Simulation summary

| crystal | symmetry | theory | result |
|---|---|---|---|
| CuMg₂V₂O₈ | P2₁/c | r²SCAN+U | mass per unit volume 3.95 g/cm^3; E_hull (compound itself excluded from the hull) 3 meV/atom |
| elpasolite Rb₂NaYF₆ | - | r2SCAN meta-GGA | mass per unit volume 3.83 g/cm^3; E_hull (compound itself excluded from the hull) 3 meV/atom; E_coh 4.78 eV per atom |